Computed values

Crystal & Symmetry & System & Functional & Remark & Result \\
\hline
La₃InO₆ & Cmc2₁, #36 & - & r2SCANh & - & theoretical bandgap 4.13 eV \\
Ti2VO4 & C2/m & double counting: following, kelvin: 600 & r2SCAN+DMFT at 600 K, paramagnetic & - & gap in the paramagnetic DMFT spectral function 0.0 eV; largest long-time local moment (z component, paramagnetic DMFT) 2.76 μ_B; largest unscreened (instantaneous) local moment along one axis within DMFT 2.90 μ_B \\
RbInTe & P63mc & - & r2SCAN+rVV10 & - & bulk modulus 18 GPa \\
NbB₃ & C2/c, #15 & isolated Re solute atom & r²SCAN & - & Re solution energy E_sol 0.28 eV; Re solution enthalpy at saturation 1.66 eV; ΔV_rel(Re) -2.4 Å3 \\
Cu₂CoTeO₆(101) surface & I2₁2₁2₁, #24 & - & r2SCAN+U & - & surface energy γ 1.04 J/m2 \\
ZnGa(021) surface & Cmcm, #63 & - & r²SCAN & - & surface energy γ 0.51 J/m2 \\
MnRuP & P6̄2m, #189 & - & r²SCAN & - & average volume per atom 13.4 Å³/atom \\
K₄Zr₅O₁₂ & P3̄m1, #164 & - & r2SCAN+rVV10 & - & bulk modulus 143 GPa \\
Pb2PtO4 & Pbam & - & r2SCAN+rVV10 & - & E_form -1.05 eV per atom \\
GdGa₆ & P4/nbm, #125 & - & a learned potential, on slabs that it relaxed and DFT didn't & - & mean surface energy γ of the equilibrium morphology (slabs relaxed by ML force field, not by DFT) 1.067 J/m2; Wulff area fraction of the main facet family from slabs relaxed with a machine-learning potential but not with DFT 41 %; flatness of the Wulff construction from slabs optimized with a machine-learned interatomic potential and not with DFT 1; elongation of the Wulff construction from slabs optimized with a machine learning interatomic potential but not with DFT 1.19; sphericity Ψ of the Wulff construction from slabs optimized with a machine-learned interatomic potential and not with DFT 0.96 \\
Li2TaO3 & Immm & - & r2SCAN+rVV10 & - & bulk modulus 161 GPa \\
Nb₁₄S₅(100) surface & Pnma, #62 & - & r²SCAN & on (100), with the saddle 0.70 eV below the gas & dissociative adsorption barrier of gas-phase H₂O (r2SCAN) 0.00 eV \\
ZrTi₂Ni₉(022̄1) surface & R3̄m, #166 & spin-unpolarized & r²SCAN & - & workfunction 4.50 eV \\
GaRuO₄ & Cmmm, #65 & - & r²SCAN & - & E_form -1.45 eV per atom \\
Ba₂SiSe₄ & P2₁/m, #11 & - & r2SCAN+rVV10 & - & magnetic moment 0.00 μB per atom \\
ScMg3Zn4 & P4/mmm & - & r²SCAN & - & bulk modulus 64 GPa \\
TaPd₆Cd & P4/mmm, #123 & - & r²SCAN & - & shear modulus μ 75 GPa; Young's modulus 198 GPa \\
Ta₂Se & P4/nmm, #129 & - & r2SCAN+rVV10 & - & E_form -0.54 eV per atom \\
BiSiTe₃ & P3̄1m, #162 & - & r2SCAN+rVV10 & - & average volume per atom 33.7 Å³/atom \\
Li2Cu3Zn & R-3m & (10-11) surface & r²SCAN & - & surface energy γ 1.14 J/m2 \\
Ag₂InGaTe₂Se₂ & C2, #5 & - & DD-r2SCANH with spin-orbit coupling & - & lowest direct band-to-band transition energy minus band gap in DD-r2SCANH 0.00 eV \\
dicalcium manganate & I4/mmm, #139 & - & r²SCAN & - & E_form -2.81 eV per atom \\
ordered Sc₀.₁₂₅Ga₀.₈₇₅N(021) surface & Cm, #8 & - & r2SCAN+rVV10 & - & surface energy γ 1.94 J/m2 \\
CdGa₄As₄S & R3m, #160 & - & r2SCAN+rVV10 & - & m*e along the lightest axis 0.07 m_0; largest principal value of the conduction-band effective mass tensor 0.08 m_0; energy of the next band above the CBM at the same k-point, relative to the CBM 0.39 eV; minimum CB to CB+1 separation ΔE_min around the CBM 0.29 eV; splitting between the spin-up and spin-down conduction band minima 0.00 eV; smallest principal effective mass of holes 0.37 m_0 \\